YCuOS [Pmm2, no. 25], +2.4% biaxial strain in the (001) plane, other dimensions held
functional: DFT-PBEsol
energy difference ΔE with respect to the unstrained lattice: 14.49 meV/atom

ordered InP$_{0.75}$Sb$_{0.25}$ [Amm2, no. 38], +2.4% uniaxial strain along [010], other dimensions held
functional: DFT-PBE
energy difference ΔE with respect to the unstrained lattice: 4.641 meV/atom
uniaxial normal stress (compression negative): 2.119 GPa

sodium metaniobate [Amm2, no. 38], -1% uniaxial strain along [010]
functional: DFT-PBE
energy difference ΔE with respect to the unstrained lattice: 0.789 meV/atom
uniaxial normal stress (compression negative): -1.927 GPa

hexagonal nickel monoantimonide, +2% biaxial strain in the (0001) plane
functional: PET-MAD-S 1.6 (machine-learned potential)
energy difference ΔE with respect to the unstrained lattice: 7.165 meV/atom
avg. in-plane stress (+ = tension): 3.404 GPa

Fe$_{2}$PtNi [Cmmm, no. 65], -1.5% biaxial strain in the (010) plane
functional: DFT-PBEsol
remark: doubtful
energy difference ΔE with respect to the unstrained lattice: 6.722 meV/atom

BaCa2PbO [P4/mmm], -0.5% biaxial strain in the (100) plane
functional: DFT-PBE
energy difference ΔE with respect to the unstrained lattice: 0.379 meV/atom
avg. in-plane stress (+ = tension): -0.359 GPa

Ba$_{2}$SnTiO$_{6}$ [P4/mmm, no. 123], -3% biaxial strain in the (001) plane, other dimensions held
functional: rigid-ion Morse (force field)
energy difference ΔE with respect to the unstrained lattice: 29.98 meV/atom
avg. in-plane stress (+ = tension): -12.96 GPa

Sn3Si5 [C2/c], -2.4% uniaxial strain along [100]
functional: GFN1-xTB (tight binding)
energy difference ΔE with respect to the unstrained lattice: 4.289 meV/atom
uniaxial normal stress (compression negative): -2.244 GPa